{"compound": "low-cristobalite SiO2(101) with 4.9 single silanol groups per square nanometre", "system": "reaction O-Si(nPr)Cl2* + H2O + H2O → O-Si(nPr)Cl(OH)* + HCl + H2O (co-reactant's ligand exchange; following O-H* + Si(nPr)Cl3 → O-Si(nPr)Cl2* + HCl; the grafted Si is bonded to one O of the surface), A = 1.63 nm² per surface cell", "method": "r2SCAN+rVV10", "d_Si-O (new bond, final state) [Å]": 1.60}